{"formula": "Rh", "sg": "Fm-3m", "case": "in uniaxial strain normal to (110), lateral lattice held", "xc": "r2SCAN meta-GGA", "remark": "not checked against measurements; run without spin, though a magnetic state lies lower at the highest stress; approximate; only a few wavevectors were tested", "ideal strength (true stress, limited by phonon instability) [GPa]": 31.5, "tensile engineering strain at first instability [%]": 11.7}
{"formula": "magnesium aluminum oxide", "sg": "Fd-3m", "case": "spinel lattice, stretched along [110], with transverse and shear stresses relaxed", "xc": "r2SCAN meta-GGA", "remark": "not checked against measurements; approximate; only a few wavevectors were tested", "ideal strength (true stress, limited by phonon instability) [GPa]": 24.9, "tensile engineering strain at first instability [%]": 15.6}